Simulation summary

- monoclinic VSrOSe2 [C2/m]: r2SCAN meta-GGA ΔE_f -1.91 eV per atom